Crystal & Space group & Functional & Remark & Result \\
\hline
MgS$_4$Tl$_2$ & R$\bar{3}$m & r²SCAN+D3(BJ) & without LO-TO splitting & maximum zone-center phonon frequency (no LO-TO splitting) 368 1/cm \\
Al$_3$Mg$_2$Rh & R$\bar{3}$m & PBEsol & - & ΔE$_f$ -0.41 eV atom⁻¹ \\